Crystal	Symmetry	Case	Theory	Result
B3 MgSe	-	-	r2SCAN+rVV10	average volume per atom 26 Å^3/atom
CaMg₅Se₆	#12	negative charge carriers (e⁻)	r2SCAN+SOC	thermoelectric power (TEP) at 300 K with doping of 1e+18 per cubic centimetre -435 μV/K; thermoelectric power (TEP) at 300 K with doping of 1e+19 per cubic centimetre -244 μV/K; thermoelectric power (TEP) at 300 K with doping of 1e+20 per cubic centimetre -97 μV/K; thermoelectric power (TEP) at 300 K with doping of 1e+21 per cubic centimetre -27 μV/K